DFT results

At the DD-PBE0 on HSE06 geometries level, substitutional aluminum on the hafnium site next to substitutional carbon on the oxygen site in hafnium zirconate (Pc) (polar orthorhombic phase, Hf and Zr in alternate (001) planes, charge 0, spin 1/2, on the O site with 2 Hf and 1 Zr at a mean 2.11 Å, about C1 symmetry, nucleus: O with 1 C at 1.47 Å, 1 Hf at 2.11 Å and 2 Zr at 2.25 to 2.78 Å, 1.47 Å from the atom with the most spin) shows a Fermi contact hyperfine coupling a_iso of ¹⁷O of -5.05 MHz, an axial component of the ¹⁷O hyperfine tensor, (A∥ − A_iso)/2 of -10.9 MHz, a ¹⁷O quadrupole coupling constant of -7.20 MHz and a spin-up minus spin-down electron count in the atom's Voronoi cell of 0.065 electrons.

At the r2SCAN on HSE06 geometries level, substitutional aluminum on the hafnium site next to substitutional nitrogen on the oxygen site in hafnium dioxide (Pca21) (charge -1, spin 1/2, on the O site with 3 Hf at a mean 2.10 Å, about C1 symmetry, nucleus: O with 3 Hf at 2.02 to 2.16 Å, 2.69 Å from the atom with the most spin) (remark: the electron may be partly the host's own; in a test radical the isotropic part was over 25% off the all-electron value) shows a Fermi contact hyperfine coupling a_iso of ¹⁷O of -17.2 MHz and an axial component of the ¹⁷O hyperfine tensor, (A∥ − A_iso)/2 of -7.81 MHz.

At the PBEsol on HSE06 geometries level, substitutional ruthenium on the aluminum site in sapphire (aluminium oxide) (charge -2, spin 1/2, about C1 symmetry, nucleus: O with 3 Al at 1.75 to 1.90 Å and 1 Ru at 2.30 Å, 2.3 Å from the atom with the most spin) (remark: this charge is never the stable one) shows a Fermi contact hyperfine coupling a_iso of ¹⁷O of -115 MHz, an axial component of the ¹⁷O hyperfine tensor, (A∥ − A_iso)/2 of -14.0 MHz, a ¹⁷O quadrupole coupling constant of 2.08 MHz and a spin-up minus spin-down electron count in the atom's Voronoi cell of 0.101 electrons.

At the r2SCAN on HSE06 geometries level, substitutional lithium on the magnesium site next to substitutional titanium on the magnesium site in rock-salt magnesia (charge 0, spin 1/2, about Cs symmetry, nucleus: O with 1 Ti at 1.97 Å, 4 Mg at 2.08 to 2.18 Å and 1 Li at 2.24 Å, 1.97 Å from the atom with the most spin) (remark: in a test radical the isotropic part was over 25% off the all-electron value) shows a Fermi contact hyperfine coupling a_iso of ¹⁷O of 3.81 MHz and an axial component of the ¹⁷O hyperfine tensor, (A∥ − A_iso)/2 of -0.27 MHz.

According to PBEsol on HSE06 geometries, substitutional arsenic on the silicon site next to substitutional sulfur on the oxygen site in α-quartz silicon dioxide (P3221) (charge 0, spin 1/2, about C1 symmetry, nucleus: O with 1 Si at 1.63 Å and 1 As at 1.79 Å, 4.02 Å from the atom with the most spin) has a Fermi contact hyperfine coupling a_iso of ¹⁷O of -88.8 MHz, an axial component of the ¹⁷O hyperfine tensor, (A∥ − A_iso)/2 of -30.1 MHz, a ¹⁷O quadrupole coupling constant of -5.85 MHz and a spin-up minus spin-down electron count in the atom's Voronoi cell of 0.179 electrons.

At the PBEsol on HSE06 geometries level, Fe on Ga's site next to Li on Ga's site in β-Ga2O3 (C2/m) (charge +1, spin 3, on the Ga site with 4 O at a mean 1.84 Å and the Ga site with 6 O at a mean 2.00 Å, about C1 symmetry, nucleus: O with 1 Fe at 1.71 Å, 1 Li at 1.96 Å and 1 Ga at 2.04 Å, 1.71 Å from the atom with the most spin) (remark: not a gapped ground state in this method) shows a Fermi contact hyperfine coupling a_iso of ¹⁷O of -2.87 MHz, an axial component of the ¹⁷O hyperfine tensor, (A∥ − A_iso)/2 of 5.87 MHz, a ¹⁷O quadrupole coupling constant of -4.06 MHz and a spin-up minus spin-down electron count in the atom's Voronoi cell of 0.299 electrons.

According to PBEsol on HSE06 geometries, substitutional fluorine on the oxygen site next to substitutional gallium on the zirconium site in monoclinic zirconium oxide (P21/c) (charge -1, spin 1/2, on the O site with 3 Zr at a mean 2.09 Å, about C1 symmetry, nucleus: O with 1 Ga at 1.92 Å and 2 Zr at 2.01 to 2.11 Å, 1.92 Å from the atom with the most spin) (remark: this charge is never the stable one) has a Fermi contact hyperfine coupling a_iso of ¹⁷O of -57.1 MHz, an axial component of the ¹⁷O hyperfine tensor, (A∥ − A_iso)/2 of -6.77 MHz, a ¹⁷O quadrupole coupling constant of -1.96 MHz and a spin-up minus spin-down electron count in the atom's Voronoi cell of 0.051 electrons.